Ba2PaPuO6 (Fm-3m): calculated and measured properties

Density: calculated: DFT (r2SCAN) 7.87 g/cm³ | expt.: 8.34 g/cm³ (cubic)